First-principles data

| compound | symmetry | case | method | remark | result | measured |
|---|---|---|---|---|---|---|
| C4H5BrClN3 | P-1 | at 1.5 GPa | r2SCAN+D3(BJ) | - | first-shell Br bond distance (max.) 1.879 Å; dilatation ΔV/V -8.244 % | - |
| CdPt5Pd2 | I4/mmm | - | r2SCAN+D3(BJ) | - | calculated band gap 0.0 eV | - |
| Al4NP2As | Pm | - | PET-OMAD-S (machine-learned potential) | - | Debye temperature (elastic) 508.3 K | - |
| Ta3NbO10 | Cm | - | PBEsol | - | average volume per atom 14 Å³/atom | - |
| monoclinic Cu2GeS3 | Cc | - | PBEsol | doubtful: it relaxed to a cell whose proportions differ from the given one's by over 8% | optical transition energy (median) 2.393 eV; energy relative to the Imm2 ordering -0.781 meV/atom | - |
| RbLiTeBr4Cl2 | #5 | - | PBEsol | - | Voigt–Reuss–Hill shear modulus 4.62 GPa; aggregate Young's modulus Y (VRH) 12.29 GPa; Hill-averaged Poisson ratio 0.331; v_L (polycrystal) 2.333 km/s; aggregate shear-wave velocity V_S 1.174 km/s | - |
| Ti2P | Pnma | - | PBEsol | - | electronic density of states near the Fermi level (within about 0.4 eV) 0.795 states/eV per atom | - |
| Mo2Se | #164 | - | LDA | doubtful: it includes the strain energy of another functional's geometry | enthalpy of formation 0.2 eV/atom | - |
| Ru3Pt2NiAl2 | #123 | +3.6% shear, axes [001] and [110] | HSE06 | - | calculated band gap 0.0 eV | - |
| Mn4HgO5 | #87 | - | SevenNet-0 (machine-learned potential) | - | wavenumber of the lowest-lying optical phonon at the Brillouin zone centre (negative if imaginary) 79.03 cm-1 | - |
| TaNbW2Co8 | #156 | - | PBEsol | - | K_0 293 GPa | - |
| Zr4NiGa | P4/mcc | - | PBEsol | - | calculated band gap 0.0 eV | - |
| Na2ScCrO4 | P2/m | - | r2SCAN | - | average electron effective mass 1.03 m_e | - |
| Co2Ni3Si10 | #71 | +1.2% (001) biaxial strain | r2SCAN | - | average volume per atom 13 Å³/atom | - |
| BeCd4S5 | #82 | +2.25% (001) biaxial strain | PBEsol | - | calculated band gap 1.4 eV | - |
| Mg4ZnCdO6 | #5 | uniaxial strain ε = -1% along [010] | GLLB-SC | - | calculated direct gap E_g,dir 4.285 eV | - |
| InFeI3 | C2/m | - | r2SCAN+rVV10 | - | enthalpy of formation -0.6 eV/atom | - |
| Mg3Cd2ZnSe6 | P3m1 | - | PET-OMat-S (machine-learned potential) | - | second-order elastic constant C44 15.06 GPa; Hill-averaged Poisson ratio 0.338; v_L (polycrystal) 4.016 km/s; aggregate shear-wave velocity V_S 1.986 km/s; Debye temperature (elastic) 220.2 K | - |
| Pb4CdS2Se3 | #166 | - | optB88-vdW | - | average volume per atom 28 Å³/atom | - |
| BaCd2P2 | #164 | - | PET-OMAD-S (machine-learned potential) | - | wavenumber of the lowest-lying optical phonon at the Brillouin zone centre (negative if imaginary) 67.26 cm-1 | - |
| CoPdAu2In | #156 | - | r2SCAN | - | net magnetic moment μ 0.0 μB per atom | - |
| LiYI4 | #12 | - | r2SCAN+D3(BJ) | - | average volume per atom 37 Å³/atom | - |
| Li7BiO6 | R3 | - | PBE0 | - | calculated band gap 4.5 eV | - |
| LiScTe2 | #44 | - | PET-MAD-S 1.6 (machine-learned potential) | - | energy relative to the P-3m1 ordering 43.73 meV/atom | - |
| ZrRuCoAl | #216 | - | LDA | - | enthalpy of formation -0.6 eV/atom | - |
| Nb3FeCu | #69 | -2.25% (001) biaxial strain | PBEsol | - | calculated band gap 0.0 eV | - |
| Ca2As2O7 | #2 | - | LDA | doubtful: it includes the strain energy of another functional's geometry | enthalpy of formation -2.3 eV/atom | - |
| SrO | #194 | +1% (11-20) biaxial strain | HSE06 | - | a-axis lattice constant 3.574 Å; unit-cell parameter c 6.269 Å; mass per unit volume 5.002 g/cm³; average nearest-neighbour interatomic distance 2.578 Å; shortest center-to-vertex distance in the Sr coordination polyhedron 2.578 Å; first-shell Sr bond distance (max.) 2.598 Å | unstrained SrO (cubic, Fm-3m): density = 5.1 g/cm³ (298 K) |
| In2ZnTe2 | #11 | - | r2SCAN | - | enthalpy of formation -0.3 eV/atom | - |
| Ca3PBrCl2 | P4/mmm | - | HSE06 | - | K_0 41 GPa | - |
| LaCoSb | I41md | - | HISS | doubtful: it relaxed to a cell whose proportions differ from the given one's by over 8% | calculated band gap 0.0 eV | - |
| Ag2HgSiSeTe3 | #8 | - | B3PW91 | - | calculated direct gap E_g,dir 1.180 eV | - |